GGA-PBEsol gives Cd₂Cu₄SiGeS₈ (space group Pm) a wavenumber of the lowest-lying optical phonon at the Brillouin zone centre (negative if imaginary) of 48.35 cm-1.
HSE06 predicts that Zn₂MgSrF₈ (space group Cmmm) (+2.4% (001) biaxial strain, out-of-plane dimension fixed) has a calculated band gap of 7.11 eV.
GGA-PBEsol gives ZrV3C4 (space group Pmm2) (on the lattice of TiV3C4) a N(E) within ~0.2 eV of E_F of 0.497 states/eV per atom.
PET-OMAD-S (machine-learned potential) gives NbB₄ (space group P6₃/mmc) a G_VRH of 145.7 GPa, an E_Hill of 361.1 GPa, a C11 of 379.9 GPa, a C12 of 129.7 GPa, a C13 of 94.91 GPa and a C33 of 746.1 GPa.